Simulation summary

formula & space group & functional & volume [Å³ per atom] \\
\hline
RhMg$_{2}$BaH$_{8}$ & P-3m1, no. 164 & r²SCAN & 11.0 \\